Calculated properties

Calculations on Ti2Cd in I4/mmm with RPA@r2SCAN yield a formation energy of -0.1 eV/atom. With HSE03, we obtain for ordered Ba0.75Sr0.25 in I4/mmm a density of states within about 0.2 eV of the Fermi level of 1.394 states/eV per atom and a mean Fermi velocity of 2.056 10⁵ m/s. Calculations on Cs2AuCl in Fm-3m with DFT-PBEsol yield a volume of 35 Å³/atom. Calculations on Pd2Cd3 in P-3m1 with DFT-r2SCAN yield a formation energy of -0.3 eV/atom.